Computed values

a-SiO2 functionalized with OH at 4.1 groups/nm², Si atom (in C3H9OSi; bonded to O and 2 C, and to O of the surface) of the adsorbed product of the step O-H* + SiMe3(OMe) → O-SiMe2(OMe)* + CH4, coverage 0.69 × 10¹⁴ cm⁻²; PBEsol ΔSCF on r2SCAN+rVV10 geometries (remark: not checked against measurements; one small patch, and a learned potential made the glass; the surface is metastable, as it has a lower form; the product may have lower forms); core-level Si 2p3/2 binding-energy shift (relative to Si bonded to O and 3 C in gaseous SiMe3(OMe)): 0.96 eV
silicon (100) surface in the 2×1 reconstruction with one hydrogen atom bonded to each dimer atom, Si atom (in C5H13O2Si; bonded to 2 O and C, and to Si of the surface) of the adsorbed product of the step Si-H* + Si(nPr)(OMe)3 → Si-Si(nPr)(OMe)2* + MeOH, coverage 0.85 × 10¹⁴ cm⁻²; PBEsol ΔSCF on r2SCAN+rVV10 geometries (remark: not checked against measurements; the product may have lower forms); core-level Si 2p3/2 binding-energy shift (relative to Si bonded to 3 O and C in gaseous Si(nPr)(OMe)3): -1.58 eV
pristine Ru(0001), Si atom (in SiH; bonded to H, and to 3 Ru of the surface) of the adsorbed product of the step SiH3* → SiH2* + H* (earlier: SiH4 dissociates at its bond to H), coverage 0.99 × 10¹⁴ cm⁻²; RPBE ΔSCF on r2SCAN+rVV10 geometries (remark: not checked against measurements; the product may have lower forms); Si 2p3/2 binding energy shift relative to Si bonded to 4 H in gas-phase SiH4, with the work function of the adsorbate-free surface added: -3.33 eV
Ir(111), with a quarter layer of O in fcc hollows (2×2), Si atom (in C6H19N3Si; bonded to 3 N, and to O of the surface) of reacted SiH(NMe2)3 (rearranged), coverage 0.98 per nm²; r2SCAN ΔSCF on r2SCAN+rVV10 geometries (remark: not checked against measurements; other products may be lower; the hole is probably overscreened in this small cell); core-level Si 2p3/2 binding-energy shift (relative to Si bonded to H and 3 N in gaseous SiH(NMe2)3, after adding the adsorbate-free surface's work function): 1.51 eV; final-state (screening) part of the Si 2p3/2 shift (relative to Si bonded to H and 3 N in gaseous SiH(NMe2)3, after adding the adsorbate-free surface's work function): -1.81 eV
Al2O3(0001) (α phase, clean surface), Si atom (in Br3Si; bonded to 3 Br, and to 3 O and Al of the surface) of reacted SiBr4 (split into Br3Si (on Al and O) and Br (on Al)), coverage 0.73 × 10¹⁴ cm⁻²; HSE06 ΔSCF on r2SCAN+rVV10 geometries (remark: not checked against measurements; other products may be lower); ΔE_B(Si 2p3/2) relative to Si bound to 4 Br in SiBr4(g): -0.88 eV
hydroxylated (-111) surface of monoclinic HfO2 with 2.3 terminal and 2.3 bridging OH groups per nm², Si atom (in C6H15O3Si; bonded to 3 O, and to 2 O of the surface) of the adsorbed product of the step O-H* + Si(OEt)4 → O-Si(OEt)3* + EtOH, coverage 0.76 × 10¹⁴ cm⁻²; PBEsol ΔSCF on r2SCAN+rVV10 geometries (remark: not checked against measurements; the product may have lower forms); core-level Si 2p3/2 binding-energy shift (relative to Si bonded to 4 O in gaseous Si(OEt)4): -0.42 eV